DFT results

With r²SCAN+rVV10, we obtain for the band of the antisymmetric Al-O stretch of OH bonded to Al (mixed with the bend of OH bonded to Si; one mode per cell) at the reacting site before the step Al-O-H* + Hf(NMe2)4 → Al-O-Hf(NMe2)3* + HNMe2 (earlier: AlMe3 monomer binds at O-H and loses Me as CH4, then H2O replaces the grafted group's Me with OH, releasing CH4 (twice)) on hydroxylated α-cristobalite SiO2(101) (single silanols, 4.9 OH/nm²) (A_cell = 1.6 nm²) (remark: such values missed their lab check in r2SCAN+rVV10) a harmonic vibrational frequency of 865 1/cm.